Calculated properties

freestanding ZrO<sub>2</sub> membrane with (-111) faces and 6 cation layers, derived from the monoclinic P21/c polymorph, bare, 1 Y_Zr + 1 H_i per 44 Å² cell, dopants in the second cation layer; r2SCAN on r2SCAN+rVV10 geometries (remark: not checked against measurements); solution energy, taking up bixbyite Y<sub>2</sub>O<sub>3</sub> and H<sub>2</sub>O and giving off monoclinic ZrO<sub>2</sub>: 0.109 eV per Y; change in vacuum-level offset upon doping (face nearer the dopants minus far face): 0.08 eV